{"compound": "PtCu₃Au₂", "space_group": "No. 65", "method": "r²SCAN", "mean Bader effective charge Q_B of Pt [e]": -0.47, "mean Bader effective charge Q_B of Cu [e]": 0.37, "mean Bader effective charge Q_B of Au [e]": -0.33}
{"compound": "Y₃Ni₂Rh₄", "space_group": "No. 2", "method": "r²SCAN", "mean Bader effective charge Q_B of Y [e]": 1.60, "mean Bader effective charge Q_B of Ni [e]": -0.44, "mean Bader effective charge Q_B of Rh [e]": -0.98}
{"compound": "Ti₃NiRh₂GaAl₂", "space_group": "No. 38", "method": "r²SCAN", "mean Bader effective charge Q_B of Ti [e]": 1.41, "mean Bader effective charge Q_B of Ni [e]": -2.33, "mean Bader effective charge Q_B of Rh [e]": -2.28, "mean Bader effective charge Q_B of Ga [e]": -0.21, "mean Bader effective charge Q_B of Al [e]": 1.43}
{"compound": "AgAu₄In", "space_group": "No. 12", "method": "r²SCAN", "mean Bader effective charge Q_B of Ag [e]": 0.20, "mean Bader effective charge Q_B of Au [e]": -0.27, "mean Bader effective charge Q_B of In [e]": 0.89}
{"compound": "Sr₂Mg₁₂Ag₅", "space_group": "No. 166", "method": "r²SCAN", "mean Bader effective charge Q_B of Sr [e]": 1.28, "mean Bader effective charge Q_B of Mg [e]": 0.97, "mean Bader effective charge Q_B of Ag [e]": -2.84}
{"compound": "ErCo4B4", "space_group": "P42/nmc", "method": "r²SCAN", "mean Bader effective charge Q_B of Er [e]": 1.71, "mean Bader effective charge Q_B of Co [e]": -0.01, "mean Bader effective charge Q_B of B [e]": -0.42}
{"compound": "Fe₂Rh₅Pd", "space_group": "No. 139", "method": "r²SCAN", "mean Bader effective charge Q_B of Fe [e]": 0.79, "mean Bader effective charge Q_B of Rh [e]": -0.26, "mean Bader effective charge Q_B of Pd [e]": -0.29}
{"compound": "Ca₂EuTaO₆", "space_group": "No. 7", "method": "r²SCAN", "mean Bader effective charge Q_B of Ca [e]": 1.59, "mean Bader effective charge Q_B of Eu [e]": 2.08, "mean Bader effective charge Q_B of Ta [e]": 2.99, "mean Bader effective charge Q_B of O [e]": -1.37}